Calculated properties

Task: estimate the r2SCAN meta-GGA result for NaCaHgSb [F-43m].
Answer: atomic volume 27 Å³ per atom

Task: estimate the BEEF-vdW result for 1T-molybdenum(IV) telluride (in the VTe₂ lattice) (remark: doubtful: it relaxed to a cell whose proportions differ from the given one's by over 8%).
Answer: calculated band-gap energy 0.0 eV
As measured, unstrained MoTe2 (2H, P63/mmc) has a band gap of 1.0 eV (bulk, indirect).